* fcc iridium (111) surface beneath a thin melt-quenched layer of TiN, layer of 45 atoms per nm², mean of 2 samples, 102 Å² surface cell: r2SCAN (remark: a learned potential made the layer) avg. Ir-Ti bond length, deposit–substrate 2.87 Å